Calculated properties

Formula	Case	Theory	Remark	Result
amorphous InGaZnO4	O atom (neighbours Zn at 2.05 Å (which has 4 O), In at 2.08 Å (5 O), In at 2.12 Å (5 O), In at 2.23 Å (5 O); 4.55 Å from the defect) at an O vacancy holding one H (charge 0; as H on metal; the missing O was bonded to 1 In, 2 Ga and 1 Zn; nearest metals Ga at 1.8 Å, Zn at 2.1 Å, In at 2.3 Å, Ga at 2.4 Å and In at 3.3 Å)	LAK on r2SCAN geometries	a learned potential made the glass; it may ionize in a larger cell; this form is never the stable one in HSE06	atomic s spin population ρs in the PAW sphere 0.010 electrons; p spin population ρp inside the atom's PAW sphere 0.053 electrons
amorphous ternary oxide containing gallium and zinc in a mole ratio of 5 to 1	Ga atom (neighbours O at 1.87, 1.88, 1.90, 1.95 and 2.18 Å; nearest metal Ga at 2.91 Å; 6.79 Å from the defect) at an O vacancy (charge +1; the missing O was bonded to 4 Ga; nearest metals Ga at 1.8 Å, Ga at 2.0 Å, Ga at 2.2 Å, Ga at 2.4 Å and Ga at 3.0 Å)	r2SCAN	a learned potential made the glass; this form is never the stable one in HSE06	atomic s spin population ρs in the PAW sphere 0.006 electrons; p spin population ρp inside the atom's PAW sphere 0.004 electrons; d contribution to the atomic spin moment inside the PAW sphere 0.001 electrons
a-In–Ga–Zn–O with cation ratio In:Ga:Zn = 1:3:6	In atom (neighbours O at 2.12, 2.17, 2.19 and 2.52 Å; nearest metal Zn at 3.09 Å; 2.81 Å from the defect) with the most spin in its sphere at an O vacancy holding one H (charge 0; as H on metal; the missing O was bonded to 1 In, 1 Ga and 2 Zn; nearest metals Ga at 1.9 Å, Zn at 2.0 Å, Zn at 2.3 Å, In at 2.8 Å and Ga at 3.6 Å)	LAK on r2SCAN geometries	a learned potential made the glass; it may ionize in a larger cell; this form is never the stable one in HSE06	atomic s spin population ρs in the PAW sphere 0.198 electrons; p spin population ρp inside the atom's PAW sphere 0.069 electrons; d contribution to the atomic spin moment inside the PAW sphere -0.007 electrons
amorphous ternary oxide containing gallium and zinc in a mole ratio of 1 to 2	O atom (neighbours Ga at 1.88 Å (which has 4 O), Zn at 2.01 Å (3 O), Zn at 2.06 Å (4 O), Zn at 2.10 Å (4 O); 2.31 Å from the defect) at an O vacancy holding one H (charge 0; as H on metal; the missing O was bonded to 2 Ga and 1 Zn; nearest metals Zn at 1.6 Å, Ga at 2.0 Å, Ga at 2.6 Å, Ga at 3.2 Å and Zn at 3.2 Å)	r2SCAN	a learned potential made the glass; it may ionize in a larger cell; this form is never the stable one in HSE06	atomic s spin population ρs in the PAW sphere 0.008 electrons; p spin population ρp inside the atom's PAW sphere 0.065 electrons